1. CuPt-ordered GaAlAs2 (R3m): Boltzmann equation in r2SCAN Wigner coherence term as a fraction of the total lattice thermal conductivity at 300 K (r2SCAN, Boltzmann transport) 0.15 %, lattice thermal conductivity anisotropy ratio κ_max/κ_min at 300 K (BTE, r2SCAN) 1.18, smallest eigenvalue of the κL tensor at 300 K (r2SCAN-BTE) 39.22 W/m-K, mean relative phonon linewidth at 300 K (BTE, r2SCAN) 0.31 %, lattice thermal conductivity (κxx + κyy + κzz)/3 at 300 K (r2SCAN, BTE) 43.91 W/m-K; vs observed: Al0.5Ga0.5As (alloy, F-43m): thermal conductivity 11 W/(m K) (alloy)
2. orthorhombic CsSO2F (Pnma): HSE06 calculated minimum direct energy gap 6.52 eV, crystallographic density Dx 3.06 g cm⁻³, formation energy with respect to competing phases 55 meV atom⁻¹
3. Ti3N2 (R-3c): r2SCAN shear modulus G 143 GPa, tensile modulus 358 GPa
4. tetragonal Ba3Hf2O7 (I4/mmm), temperature: 300: HSE06 lattice thermal cond. κ_latt ∥ c (T = 300 K, HSE06, Boltzmann eq.) 2.22 W/m-K
5. 1T-PtSe2 (P-3m1): r2SCAN+D4, with independent particles film extinction coefficient at 248 nm 1.18, real part of the film's complex refractive index at 248 nm 1.99
6. monoclinic NbTe2 (C2/m): r2SCAN+rVV10, Reuss's bound at 300 K bulk modulus in the Reuss approximation at T = 300 K from the r2SCAN meta-GGA 32.2 GPa
7. MgAlON (Pca21): r2SCAN lattice thermal conductivity along the a axis at 300 K from the Boltzmann transport equation with r2SCAN 72.36 W/m-K, b-axis κl at T = 300 K obtained by solving the BTE with the r²SCAN functional 57.76 W/m-K, c-axis lattice thermal conductivity at 300 K from the Boltzmann transport equation with r2SCAN 77.03 W/m-K, κ-weighted median phonon MFP (r2SCAN, BTE, 300 K) 127.2 nm, Tr(κL)/3 of the isotopically pure material at 300 K (BTE, r2SCAN functional) 73.30 W/m-K, proportion of heat-carrying phonon scattering due to four-phonon interactions in an r2SCAN BTE calculation at 300 K 3.1 %
8. orthorhombic SrAgGe2 (131) (Cmcm): r2SCAN specific surface energy 0.64 J m-2
9. monoclinic Na2GeS3 (P21/c): HSE06, with r2SCAN's spin-orbit correction calculated band gap energy Eg of the photodiode material 3.68 eV
10. rhombohedral Zr3N (R-3c): r2SCAN atomic volume 18.2 A^3/atom
11. orthorhombic Mg3Te2Se (Cmc21): r2SCAN+rVV10 crystallographic density Dx 3.66 g cm⁻³, cohesive energy of the solid 3.36 eV/atom
12. AgBiOTe (P4/nmm), (100) surface: r2SCAN ionization potential 4.21 eV
13. NiMnIn2O6 (P21/c): r2SCAN+rVV10 calculated Kane parameter Ep for the transition across the lowest direct bandgap 0.02 eV
14. FeSi-type OsSi (P213): r2SCAN ΔHf -0.37 eV/atom; vs observed: formation enthalpy -65.2 kJ/mol (298 K)
15. orthorhombic DyAgSe2 (P212121): r2SCANh static relative permittivity 16.0
16. CuNiMnO4 (Imma): HSE06 (remark: without scattering by spins, k-mesh untested) κph(300 K) along a from HSE06 Boltzmann transport calculations 3.78 W/m-K, lattice thermal conductivity along the b axis at 300 K from the Boltzmann transport equation with HSE06 8.74 W/m-K, lattice thermal cond. κ_latt ∥ c (T = 300 K, HSE06, Boltzmann eq.) 5.15 W/m-K, average isotopically pure lattice thermal conductivity at 300 K (BTE, HSE06) 5.92 W/m-K, HSE06 BTE lattice thermal conductivity κL in the best-conducting direction at 300 K 8.74 W/m-K